Calculated properties

compound	symmetry	functional	remark	ionization energy [eV]
(001)-oriented CrIS surface	Pmmn, No. 59	r²SCAN+rVV10	-	5.86
(201)-oriented BaO₄Sr₃ surface	Cmmm, No. 65	r2SCAN	-	3.47
(0001)-oriented In₂Mg₂S₄Se surface	P3̄m1, No. 164	r²SCAN+rVV10	-	5.39
(110)-oriented InNdO₄Sr surface	I4mm, No. 107	r2SCAN	4f levels left out	5.70
(112̄0)-oriented Mg₈N₆Zn surface	P6₃/mcm, No. 193	r2SCAN	-	3.32
(100)-oriented monoclinic AlGaO₃ surface	-	r2SCAN	-	7.11
(001)-oriented stannite copper magnesium tin sulfide surface	-	r2SCAN	-	5.13
(0001)-oriented Au₃K₂P₂Rb surface	R3̄m, No. 166	r²SCAN+rVV10	-	2.31